Simulation summary

Within r2SCAN meta-GGA, Sc$_4$InSbO (Cmcm, #63) is found to have an E$_{form}$ of -1.41 eV/atom. Ta$_2$Nb$_3$ (Fmmm, #69) was studied in r2SCAN meta-GGA, where its E$_{form}$ equals 0.00 eV/atom. Within r²SCAN+rVV10, Nb$_2$Se$_3$S (P$\bar{6}$m2, #187) is found to have an E$_{form}$ of -1.05 eV/atom. Within r2SCAN meta-GGA, SrFe4Sn6 (Fmm2) is found to have an E$_{form}$ of -0.01 eV/atom.